compound & system & method & remark & CBM depth below vacuum [eV] \\
\hline
WMoO6 & sheet & vdW-DF-cx & doubtful & 8.03 \\
Sb2Te3 & sheet, +1.5% biaxial strain in its plane & PBEsol & - & 4.51 \\
GeSb2Te4 & sheet, +3% biaxial strain in its plane & HSE06@PBE & doubtful & 5.02 \\
germanium(II) telluride & nanosheet, +2% biaxial strain in its plane & PBEsol & - & 3.51 \\
Ga2AlIn3Se6 & nanosheet, +4.8% biaxial strain in its plane & PBEsol & doubtful & 4.91 \\
SnSe2 & sheet, +2% biaxial strain in its plane & PBE & - & 5.36 \\
zirconium chloronitride & nanosheet & WC & - & 4.56 \\
ordered GaSe0.5S0.5 & nanosheet, +3% biaxial strain in its plane & MS2 & doubtful & 3.93 \\
Ge2SSe & sheet & PBEsol & - & 3.39 \\
ZrSSe & sheet, +1% biaxial strain in its plane & optB88-vdW & doubtful & 5.28 \\
GeSb2SeTe3 & sheet, +1.2% biaxial strain in its plane & r2SCAN & doubtful & 4.87 \\
tin dibromide & nanosheet & PBEsol & - & 4.30 \\
ordered W0.5Mo0.5S2 & nanosheet & revPBE & - & 3.91 \\
GaSe & sheet & HSE06@PBE & - & 3.49 \\
SnZrO4 & nanosheet & HSE06 & - & 4.66 \\
ordered Ge0.5Sn0.5Se2 & nanosheet, +3.2% biaxial strain in its plane & LDA & - & 6.04 \\
platinum(IV) selenide & nanosheet, +2.4% uniaxial strain in its plane, at right angles to a shortest lattice vector, other dimensions held & PBE & - & 4.45 \\
BiSnSbTe4 & nanosheet & PBE & - & 4.38 \\
Bi2Sb2STe5 & nanosheet & PBE & doubtful & 4.68 \\
InBiSb2Te6 & nanosheet, +1.2% biaxial strain in its plane & PBE+D3 & doubtful & 4.58 \\
Hf2TeSeS2 & sheet & WC & - & 4.95 \\
tungsten(IV) telluride & nanosheet & LAK & - & 3.24 \\
stannic sulfide & nanosheet & PBE & - & 5.47 \\
BiSbSe3 & nanosheet & SCAN & - & 5.08 \\